Simulation summary

formula	symmetry	system	method	remark	result
rhombohedral NiSbSn	R-3m, #166	-	PET-OMat-S (machine-learned potential)	-	Hill shear modulus 16.82 GPa; modulus of elasticity (Hill average) 47.01 GPa; elastic constant C$_{11}$ 97.65 GPa; elastic constant C$_{12}$ 60.93 GPa; elastic constant C$_{13}$ 70.81 GPa; elastic constant C$_{33}$ 89.32 GPa
trigonal InAl$_2$P$_2$As	P3m1, #156	fixed GaAl$_2$P$_2$As cell	TPSS	-	conduction-band effective mass 0.38 m_0
tetragonal Rb$_3$TcO$_4$	I-42m, #121	+1% [100] uniaxial strain	DFT (PBEsol)	-	volume per atom 21 A^3/atom
orthorhombic CoAsO$_4$	Pnc2, #30	-	DFT (PBEsol)	doubtful: it includes the strain energy of another functional's geometry	total energy with respect to the P2/m structure 27.13 meV/atom
triclinic CuClI	P-1, #2	-	r2SCAN+D3(BJ)	-	lattice parameter a 4.099 Å; b-axis length 6.457 Å; lattice parameter c 6.690 Å; mass density 4.864 g/cc; average distance from each atom to its closest neighbor 2.373 Å; shortest Cl–neighbor distance in the first coordination shell 2.284 Å
orthorhombic ScZrNO$_2$	Imma, #74	-	DFT (PBEsol)	doubtful: the gap is so narrow that the bands may be inverted	hole effective mass (harmonic mean over directions) 0.208 m_0
Ti2VSn	Cmcm	on the lattice of Ti2NbSn	BLYP	-	mean density of states in a window of roughly ±0.2 eV centred on E$_F$ 1.122 states/eV per atom
CaTiCl6	R-3	-	DFT-LDA	-	computed E$_{gap}$ 1.9 eV
C6H7NSe3	P21/m	-	HSE06+D3	-	mass density 2.370 g/cc; average distance from each atom to its closest neighbor 1.281 Å; lattice parameter a 6.737 Å; b-axis length 7.157 Å; lattice parameter c 9.604 Å; interaxial angle β in the conventional cell 92.91 °
Ga2B2N3As	Imm2	on the lattice of Al2B2N3As	DFT (r2SCAN)	-	hole effective mass (harmonic mean over directions) 0.556 m_0
Rh3Zn2Sb	P-3m1	-	PET-MAD-S 1.6 (machine-learned potential)	-	formation enthalpy -0.5 eV atom⁻¹
WMo2O8	P-3m1	+1% biaxial strain in the (001) plane	rev-vdW-DF2	-	computed E$_{gap}$ 0.0 eV